According to r2SCAN, monoclinic ordered Mg₀.₂₅Zn₀.₇₅S (Pm) (remark: signs depend on the cell's orientation) has a r11 of 1.23 pm/V, a r33 of -0.83 pm/V, a r42 of 0.76 pm/V, a r21 of -0.72 pm/V, a r23 of 0.68 pm/V and a r62 of -0.66 pm/V.
At the r2SCAN and r2SCAN+rVV10 level, triclinic BaGa₂GeSe₆ (P1) (remark: signs depend on the cell's orientation) shows a r31 of 0.82 pm/V, a r53 of 0.63 pm/V, a r41 of 0.61 pm/V, a r52 of 0.44 pm/V, a r63 of 0.36 pm/V and a r13 of -0.23 pm/V.
According to r2SCAN, orthorhombic BeCdSe₂ (Pmn2₁) (remark: signs depend on the cell's orientation) has a r23 of -1.93 pm/V, a r42 of -1.82 pm/V, a r51 of 1.36 pm/V, a r13 of 1.09 pm/V and a r33 of -0.48 pm/V.
According to r2SCAN, monoclinic Al₄O₁₅Sc₂Sr₆ (C2) (remark: signs depend on the cell's orientation) has a r32 of -0.12 pm/V and a r43 of -0.03 pm/V.